1. an extra S atom in amorphous Ta2N, in one cell, at the most stable site, with nearby atoms Ta 2.57, Ta 2.57, Ta 2.58, Ta 2.62, Ta 2.66, Ta 2.66 Å away, without zero-point energy: r²SCAN (remark: not checked against measurements; a most stable site has a host atom moved to another place, and a lower one may have been missed; a learned potential made the glass) solution energy at the most stable site (per atom, from triplet S2 gas) -2.70 eV